| formula | symmetry | theory | remark | result |
|---|---|---|---|---|
| iron palladium | No. 166 | MACE-MPA-0 (machine-learned potential) | - | elastic constant C44 54.04 GPa |
| AuCdGe8 | No. 65 | r2SCAN | doubtful | density of states within about 0.2 eV of the Fermi level 0.313 states/eV per atom |